Calculations on K₂Mg₂Si₂O₇ (#162) with DFT-HSE06 yield a calculated smallest direct gap of 7.058 eV.

With LAK, we obtain for Ti₂Se₃ (#167) (under biaxial strain of +1% in the (0001) plane) a density of states within about 0.2 eV of the Fermi level of 0.438 states/eV per atom.